Computed values

silicon-rich hydrogenated amorphous silicon nitride (SiN:H) with 13% H (modelled as Si52N56H16), reaction Si-N + H2O → Si-OH + H-N of one molecule with one Si-N bond, at one 1.71 Å bond picked as typical, with the attacked Si bonded to 4 N, and the leaving N to 3 Si at angles of 105° and 117° to the bond by transition-state theory on r²SCAN+rVV10 (remark: not checked against measurements; the glass is a bond-switching model; the attacked bond doesn't fully break; no tunnelling or back reaction) => log10 of the frequency factor in s⁻¹ at 900 °C, zero-point term included 11.7
Mn–Pt pair (neutral atoms, isolated), most stable electronic state found, E = 0 for the dissociated atoms by scalar-relativistic LDA (remark: not checked against measurements; lacks spin-orbit coupling, which matters here) => interaction potential at an internuclear distance of 1 Å 141.7 eV, interaction potential at an internuclear distance of 1.1 Å 84.74 eV, interaction potential at an internuclear distance of 1.2 Å 50.13 eV, interaction potential at an internuclear distance of 1.3 Å 29.13 eV, interaction potential at an internuclear distance of 1.4 Å 16.51 eV, interaction potential at an internuclear distance of 1.5 Å 8.405 eV
HCOOH* + I* -> HCOO* + HI* on Mo (111) by harmonic transition-state theory on rev-vdW-DF2 (remark: this method missed its lab check on barriers) => log10 of the forward rate coefficient in s⁻¹ per surface site at 200 °C, for unit coverages of the reactants -1.5, log10 of the forward rate coefficient in s⁻¹ per surface site at 300 °C, for unit coverages of the reactants 1.0, log10 of the forward rate coefficient in s⁻¹ per surface site at 400 °C, for unit coverages of the reactants 2.7, log10 of the site-normalized backward rate constant in s⁻¹ at unit coverages, 300 °C 11.7
an isolated pair of neutral F and Ge atoms, lowest electronic state found, classical scattering by the repulsive part of the potential, by centre-of-mass energy by scalar-relativistic LDA (remark: not checked against measurements) => momentum-transfer cross section at 100 eV 2.49 Å², momentum-transfer cross section at 300 eV 1.50 Å², momentum-transfer cross section at 1000 eV 0.707 Å², momentum-transfer cross section at 3000 eV 0.321 Å²
gas-phase reaction SnEt4 + NH3 → SnEt3(NH2) + C2H6 by transition-state theory on PBE0-D3(BJ) (remark: not checked against measurements; the barrier from the reactants' complex may be much higher) => base-10 logarithm of the per-molecule reaction rate in s⁻¹ at 200 °C and p(co-reactant) = 100 Pa -15.0, base-10 logarithm of the per-molecule reaction rate in s⁻¹ at 300 °C and p(co-reactant) = 100 Pa -11.9, base-10 logarithm of the per-molecule reaction rate in s⁻¹ at 400 °C and p(co-reactant) = 100 Pa -9.6
gas-phase dissociative ionization e⁻ + BH2(OEt) → BH(OEt) + H⁺ + 2 e⁻ by ωB97M-V//ωB97X-D3(BJ) (remark: not checked against measurements) => 0 K thermochemical threshold energy 17.92 eV
reaction Co(O2CH)(g) + e⁻ → Co(g) + O2CH⁺(g, rearranged) + 2e⁻ by r²SCAN-D4//ωB97X-D3(BJ) (remark: not checked against measurements) => 0 K thermochemical threshold energy 11.47 eV
amorphous Al2O3 with 7.2 OH/nm², reaction O-H* + AlMe2(OiPr) → O-AlMe2* + iPrOH (AlMe2(OiPr) = isopropoxodimethylaluminium) at a full inhibitor layer of acetylacetone (enol) (bound by Hacac + OH* → C5H7O2* + H2O; 3.6 per nm²), 10 Pa gas pressure, 1.11 nm² cell by transition-state theory on HSE06-D3(BJ)//r²SCAN+rVV10 (remark: not checked against measurements; one patch of a glass that a learned potential made; the slab has a lower form; with estimated vibrations) => log10(r_net / s⁻¹) per site at 150 °C, competing reactions neglected -13.6, log10(r_net / s⁻¹) per site at 250 °C, competing reactions neglected -10.6, log10(r_net / s⁻¹) per site at 350 °C, competing reactions neglected -9.3